ordered PdNiSi0.5Ge1.5 [No. 6] was studied in DFT-LDA, where its mean density of states in a window of roughly ±0.2 eV centred on E_F equals 0.305 states/eV per atom.

Within PBE+U, Cr4O11Ru2 [No. 12] is found to have a lattice parameter a of 14.06 angstrom, a lattice constant b of 3.737 angstrom, a c lattice constant of 8.718 angstrom and a ∠(a, c) of the conventional cell of 125.4 °.

Within DFT-LDA, Pb2S6TiV [No. 25] is found to have a mass density of 5.530 g/cc, a ⟨d_NN⟩ of 2.341 angstrom, a lattice parameter a of 4.621 angstrom, a lattice constant b of 9.171 angstrom, a c lattice constant of 4.999 angstrom and an average S-site bond length (2 nearest neighbors) of 2.415 angstrom.

Ge2HfNiSi2 [No. 5] was studied in r2SCAN meta-GGA, where its ΔE_f equals 0.03 eV atom⁻¹.

Cu2F5Fe [No. 15] was studied in PBE+U, where its magnetic moment per atom equals 0.62 μB per atom.

Within DFT (PBEsol), AlGaO3 [No. 155] (-1.2% biaxial strain parallel to (11-20)) (remark: doubtful) is found to have a hole effective mass m_h* harmonically averaged over directions of 1.557 m0.

Within DFT (PBEsol), O6SnTiZn2 [No. 146] (uniaxial [0001] strain of +1.5%) is found to have a lattice parameter a of 5.170 angstrom, a c lattice constant of 14.03 angstrom, a mass density of 6.036 g/cc, a ⟨d_NN⟩ of 1.955 angstrom, a d_min(Zn–first shell) of 1.967 angstrom and a maximum first-shell bond length around zinc of 2.235 angstrom.

Within DFT (PBE), CuInAl [F-43m] is found to have a lowest ω_opt(Γ) (< 0 if imaginary) of 167.2 1/cm.